Computed values

At the rev-vdW-DF2//r2SCAN+rVV10 level, H2O adsorbed on a full inhibitor layer of isopropanol (bound by iPrOH + OH* → C3H7O* + H2O; 5.0 per nm²) on amorphous HfO2 with 6.7 OH/nm² (1.19 nm² cell) (remark: r2SCAN+rVV10 missed its lab check on layers' densities and losses; one patch of a glass that a learned potential made) shows an adsorption energy of the intact molecule, negative when bound of -0.75 eV.

At the transition-state theory on r2SCAN+rVV10 level, the reaction Ru(tmm)(CO)3 → Ru(tmm)(CO)2* + CO* (Ru(tmm)(CO)3 = tricarbonyl(trimethylenemethane)ruthenium) at a full inhibitor layer of imidazole (bound by imidazole → C3H3N2* + ½ H2; 3.9 per nm²) on clean (100)-oriented TiN surface (1.78 nm² cell, gas at 10 Pa) (remark: not checked against measurements; from a constrained structure, not a true saddle; other bonds change too; the inhibitors move aside, over an unknown barrier; the product can fall back, so it assumes a further step that takes 1 s; with estimated vibrations) shows a base-10 logarithm of the per-site net rate in s⁻¹ at 150 °C, assuming no competing reactions of -25.3, a base-10 logarithm of the per-site net rate in s⁻¹ at 250 °C, assuming no competing reactions of -23.1 and a base-10 logarithm of the per-site net rate in s⁻¹ at 350 °C, assuming no competing reactions of -21.6.

At the transition-state theory on rev-vdW-DF2//r2SCAN+rVV10 level, (tert-butylimido)tris(dimethylamido)tantalum adsorbed on a full inhibitor layer of (dimethylamino)trimethylsilane (bound by SiMe3(NMe2) + H* → SiC3H9* + C2H7N; 2.8 per nm²), less one molecule per cell, on amorphous SiO2 with 4.1 OH/nm² (1.45 nm² cell) (remark: not checked against measurements; one patch of a glass that a learned potential made; the slab has a lower form; with estimated vibrations) shows a 150 °C rate constant for desorption as the intact molecule, as log10(k/s⁻¹) of 12.9.

At the optB88-vdW//r2SCAN+rVV10 level, the reaction Ru(tmm)(CO)3 → C7H5O3Ru* + H* (by C-H scission; Ru(tmm)(CO)3 = tricarbonyl(trimethylenemethane)ruthenium) at a full inhibitor layer of imidazole (bound by imidazole → C3H3N2* + ½ H2; 4.4 per nm²) on pristine Ru(0001) (1.57 nm² cell) (remark: not checked against measurements; the inhibitors move aside, over an unknown barrier) shows a ΔEr for forming the adsorbed products from the non-interacting reactants of -0.22 eV.

According to transition-state theory on r2SCAN+rVV10, the reaction [C8H17S]* + HfCl4 → Cl* + [C8H17S]HfCl3* at a full inhibitor layer of 1-octanethiol (bound by OctSH → C8H17S* + ½ H2; 6.1 per nm²), less one molecule per cell, on bare W(110) (1.48 nm² cell, gas at 10 Pa) (remark: not checked against measurements; from a constrained structure, not a true saddle; the top may be a constrained point on the way into the layer; with estimated vibrations) has a log10 of the attempt frequency for reaction from the adsorbed state in s⁻¹ at 250 °C of 12.1 and a decadic logarithm of the rate coefficient in s⁻¹ for reaction out of the adsorbed state at 250 °C of -2.4.